## amorphous ternary oxide containing gallium and zinc in a mole ratio of 1 to 2, H atom (neighbours Zn at 1.62 Å (which has 4 O), Zn at 1.69 Å (3 O); nearest O at 2.20 and 2.65 Å) at interstitial H (charge 0; as H on metal; nearest metals Zn at 1.6 Å, Zn at 1.7 Å, Ga at 2.6 Å, Zn at 2.7 Å and Zn at 2.9 Å)
HSE06 on r2SCAN geometries results
remark: a learned potential made the glass; the structure isn't a minimum in HSE06; this form is never the stable one in HSE06
¹H isotropic hyperfine coupling constant: 425 MHz
smallest-magnitude principal value of the ¹H hyperfine tensor: 424 MHz
principal hyperfine parameter Aii of ¹H (second largest in magnitude): 424 MHz
principal ¹H hyperfine coupling constant of greatest magnitude: 428 MHz

## a-Al2O3 (7.2 OH/nm²), MoOCl4 adsorbed on a full inhibitor layer of butylphosphonic acid (bound by BuPO3H2 + OH* → PC4H10O3* + H2O; 5.4 per nm²), 1.11 nm² supercell, gas pressure 10 Pa
transition-state theory on rev-vdW-DF2//r2SCAN+rVV10 results
remark: not checked against measurements; one patch of a glass that a learned potential made; the reference layer relaxed to a lower form; the slab has a lower form; with estimated vibrations
base-10 logarithm of the equilibrium fractional coverage of the intact adsorbate at 400 °C, without reactions: -10.3

## gaseous IrHF, name: fluorohydridoiridium
r2SCAN-D4//ωB97X-D3(BJ) results
remark: not checked against measurements; a ground state's spin is unsure; not a one-electron transition, so may not be a spectrum's first strong band
vertical electron affinity: 1.67 eV

## reaction Mo((CH3)3CN)2(N(CH3)2)* → Mo((CH3)3CN)2* + N(CH3)2* on Mo(111)
harmonic transition-state theory on optB88-vdW//rev-vdW-DF2 results
remark: the same calculation in rev-vdW-DF2 missed its lab check on barriers
log₁₀ of the forward rate constant kf (s⁻¹) at 200 °C: 12.2
log₁₀ of the forward rate constant kf (s⁻¹) at 300 °C: 12.4
log₁₀ of the forward rate constant kf (s⁻¹) at 400 °C: 12.6
log10 of the reverse reaction rate per site in s⁻¹ at unit coverages and 300 °C: 5.1